PdCoZnO4 in Imma, no. 74 / r²SCAN+U / mean phonon frequency (Zn): 176 cm-1 / mean phonon frequency (Co): 221 cm-1 / mean phonon frequency (Pd): 266 cm-1 / mean phonon frequency (O): 459 cm-1
ZnCuAgSiTe4 in I-4, no. 82 / r²SCAN+rVV10 / mean phonon frequency (Ag): 89 cm-1 / mean phonon frequency (Cu): 131 cm-1 / mean phonon frequency (Zn): 127 cm-1 / mean phonon frequency (Si): 305 cm-1 / mean phonon frequency (Te): 115 cm-1
CdV2P4O14 in P-1, no. 2 / r²SCAN+U / mean phonon frequency (Cd): 95 cm-1 / mean phonon frequency (V): 302 cm-1 / mean phonon frequency (P): 643 cm-1 / mean phonon frequency (O): 524 cm-1
Cr3(PO4)2 in P21/c / r²SCAN+U / mean phonon frequency (Cr): 223 cm-1 / mean phonon frequency (P): 638 cm-1 / mean phonon frequency (O): 519 cm-1
Cr5AlSe8 in F-43m, no. 216 / DFT (r2SCAN) / mean phonon frequency (Al): 285 cm-1 / mean phonon frequency (Cr): 209 cm-1 / mean phonon frequency (Se): 155 cm-1
SrMnN2 in P21/c / DFT (r2SCAN) / mean phonon frequency: 318 cm-1 / Debye temperature of the mean phonon frequency: 610 K / widest phonon gap: 73 cm-1 / zero point energy: 59.1 meV/atom / isochoric specific heat at 298 K: 0.466 J/(g K)
Ba3Sr3NbO8 in R-3m / DFT (r2SCAN) / mean phonon frequency: 226 cm-1 / Debye temperature of the mean phonon frequency: 434 K / widest phonon gap: 153 cm-1 / zero point energy: 42.1 meV/atom / isochoric specific heat at 298 K: 0.370 J/(g K)
ScAgBaTe3 in Cmcm, no. 63 / r²SCAN+rVV10 / mean phonon frequency (Ag): 89 cm-1 / mean phonon frequency (Ba): 76 cm-1 / mean phonon frequency (Sc): 152 cm-1 / mean phonon frequency (Te): 99 cm-1
ordered Ba0.5Ca0.5Ga2O4 in Imm2, no. 44 / DFT (r2SCAN) / mean phonon frequency (Ba): 89 cm-1 / mean phonon frequency (Ca): 206 cm-1 / mean phonon frequency (Ga): 255 cm-1 / mean phonon frequency (O): 444 cm-1
Y2SrSe4 in Cmcm, no. 63 / r²SCAN+rVV10 / mean phonon frequency (Sr): 105 cm-1 / mean phonon frequency (Y): 143 cm-1 / mean phonon frequency (Se): 133 cm-1
C12H16AgBF4N4O2 in P-4 / r²SCAN+rVV10 / mean phonon frequency (F): 333 cm-1
ZnYF5 in C2/c, no. 15 / DFT (r2SCAN) / mean phonon frequency (Y): 199 cm-1 / mean phonon frequency (Zn): 199 cm-1 / mean phonon frequency (F): 269 cm-1
AsP3 in Cm, no. 8 / r²SCAN+rVV10 / mean phonon frequency: 253 cm-1 / Debye temperature of the mean phonon frequency: 485 K / widest phonon gap: 105 cm-1 / zero point energy: 47.0 meV/atom / isochoric specific heat at 298 K: 0.512 J/(g K)
Sr3TiV2O9 in C2 / r²SCAN+U / mean phonon frequency (Sr): 129 cm-1 / mean phonon frequency (Ti): 316 cm-1 / mean phonon frequency (V): 313 cm-1 / mean phonon frequency (O): 400 cm-1
ordered CuIn0.5Al0.5S2 in I-42m, no. 121 / DFT (r2SCAN) / mean phonon frequency (Cu): 112 cm-1 / mean phonon frequency (In): 123 cm-1 / mean phonon frequency (Al): 324 cm-1 / mean phonon frequency (S): 274 cm-1
Ca2OTe in P4/nmm, no. 129 / DFT (r2SCAN) / mean phonon frequency (Ca): 191 cm-1 / mean phonon frequency (O): 348 cm-1 / mean phonon frequency (Te): 92 cm-1
ZnRhF6 in P-31c / DFT (r2SCAN) / mean phonon frequency (Zn): 175 cm-1 / mean phonon frequency (Rh): 279 cm-1 / mean phonon frequency (F): 303 cm-1
BiGd6O12 in R-3, no. 148 / DFT (r2SCAN) / mean phonon frequency (Gd): 131 cm-1 / mean phonon frequency (Bi): 161 cm-1 / mean phonon frequency (O): 373 cm-1
CrZn2N3 in Cmc2_1, no. 36 / DFT (r2SCAN) / mean phonon frequency: 368 cm-1 / Debye temperature of the mean phonon frequency: 707 K / widest phonon gap: 102 cm-1 / zero point energy: 68.5 meV/atom / isochoric specific heat at 298 K: 0.500 J/(g K)
RuLaCa2O6 in P-1, no. 2 / DFT (r2SCAN) / mean phonon frequency (Ca): 223 cm-1 / mean phonon frequency (La): 128 cm-1 / mean phonon frequency (Ru): 263 cm-1 / mean phonon frequency (O): 393 cm-1
double perovskite lanthanum zinc titanate / DFT (r2SCAN) / mean phonon frequency (La): 126 cm-1 / mean phonon frequency (Zn): 177 cm-1 / mean phonon frequency (Ti): 316 cm-1 / mean phonon frequency (O): 382 cm-1
IrNiBaO6 in P312, no. 149 / r²SCAN+U / mean phonon frequency (Ba): 92 cm-1 / mean phonon frequency (Ni): 349 cm-1 / mean phonon frequency (Ir): 192 cm-1 / mean phonon frequency (O): 452 cm-1
Al2Ga2As2O9 in Pbam, no. 55 / DFT (r2SCAN) / mean phonon frequency (Ga): 254 cm-1 / mean phonon frequency (Al): 428 cm-1 / mean phonon frequency (As): 243 cm-1 / mean phonon frequency (O): 487 cm-1
cubic GeV4S8 / DFT (r2SCAN) / mean phonon frequency: 249 cm-1 / Debye temperature of the mean phonon frequency: 478 K / widest phonon gap: 18 cm-1 / zero point energy: 46.4 meV/atom / isochoric specific heat at 298 K: 0.533 J/(g K)